Calculated properties

r2SCAN gives the (001) face of aragonite CaCO3 [Pnma] (15.9-Å-thick slab) a calculated smallest direct gap of 4.816 eV. HSE06 gives Ag3PSe4 [Pmn21] a calculated smallest direct gap of 1.312 eV.